First-principles data

Crystal & Space group & System & Method & E_f [eV atom⁻¹] \\
\hline
bismuth oxide fluoride (BiOF) & P42/m & - & HSE06 & -1.69 \\
barium tellurate (BaTeO4) & C2/c & - & r²SCAN & -1.94 \\
Gd2 Sb4 Zn1 & I-4m2 & - & r²SCAN & -0.76 \\
palladium tetrafluoride (PdF4) & R3 & - & r²SCAN & -1.29 \\
Cl6 Fe1 Mn2 & P42/mnm & - & r2SCAN+U+rVV10 & -1.48 \\
As1 Rh1 Zr1 & F-43m & - & r²SCAN & -1.16 \\
Cl4 O1 Os1 & I4 & - & PBE & -0.58 \\
Cs2 I4 Mn1 & I-42m & - & r2SCAN+U+rVV10 & -1.36 \\
Ba4 Co1 Fe3 O11 & I4mm & - & r²SCAN & -2.19 \\
Be3 Cu1 & P-4m2 & - & PBE & -0.11 \\
Be4 Fe1 Nb1 & P-6m2 & - & r²SCAN & -0.10 \\
barium titanium borate (BaTi(BO3)2) & P63/m & nonmagnetic calculation & r2SCAN+rVV10 & -3.09 \\